DFT results

Formula & Symmetry & Case & measured & Functional & Remark & Result \\
\hline
Cs$_2$PbTe$_4$ & #62 & - & - & r2SCAN+rVV10 & - & density 5.53 g/cm³; energy above competing phases 49 meV/atom; cohesive energy 2.85 eV/atom \\
rocksalt ZrN & - & - & resistivity = 13.6 μΩ cm (rock-salt, bulk, approximate) & GGA-PBEsol & - & phonon-limited resistivity at 300 K 11.1 μΩ cm \\
Tl$_2$SiTe$_2$Se & #14 & - & - & r2SCAN+rVV10 & - & density 6.86 g/cm³; energy above competing phases 12 meV/atom; cohesive energy 3.22 eV/atom \\
Ba8Au4AsP3 & Pm-3m & - & - & HSE & - & calculated band gap 0.96 eV \\
Ag2NiGeO4 & P2/m & temperature: 300 & - & Boltzmann equation in r2SCAN+U & without scattering by spins & mean lattice thermal conductivity in r2SCAN+U at 300 K 20.1 W/(m K); lattice thermal conductivity in its worst direction at 300 K by the Boltzmann equation in r2SCAN+U 14.27 W/(m K); ratio of the best direction's lattice thermal conductivity to the worst's at 300 K by the Boltzmann equation in r2SCAN+U 1.96 \\
Y$_5$Bi$_2$O$_6$F$_9$ & #8 & - & - & HSE & - & calculated least direct gap 5.27 eV \\
Pt2B & P63/mmc & (20-21) surface & - & r²SCAN & - & surface energy 1.26 J/m2 \\
MgCoCrS4 & Imma & - & - & r²SCAN & - & largest atomic moment 2.73 μB; magnetisation 0.00 T; lead of parallel spins over the best other order -9 meV per magnetic atom \\
KVTeO$_6$ & #9 & - & - & r2SCAN+U & - & volume 13.9 Å³/atom \\
NaInGeSe$_4$ & #82 & (101)-oriented surface & - & r2SCAN+rVV10 & perhaps lowered by a distortion & surface energy 0.59 J/m2 \\
NaReO$_4$ & #88 & gap: HSE06, wavelength: 470, thickness: 500 & - & r2SCAN with independent particles and HSE06's gap, at long wavelengths & - & long-wave refractive index by independent particles 1.93; long-wave birefringence by independent particles 0.008 \\
calcite-type ScBO$_3$ & #167 & - & - & G0W0 from r2SCAN, with spin-orbit coupling where it matters, averaged at 300 K, over all directions & - & mean hole mass by G0W0 3.12 mₑ \\
SrCaMn2Bi2H2 & P3m1 & - & - & HSE & - & largest atomic moment 3.60 μB; magnetisation 0.00 T; lead of parallel spins over the best other order -72 meV per magnetic atom \\
FeAlN$_2$ & #115 & (118)-oriented surface & - & r²SCAN & - & ionization energy 4.52 eV \\
KCu$_3$Se$_2$ & #164 & - & - & HSE & - & calculated band gap 2.06 eV \\
Ag2HgZn2 & I4mm & - & - & r2SCAN+rVV10 & - & net magnetic moment 0.00 μB/atom \\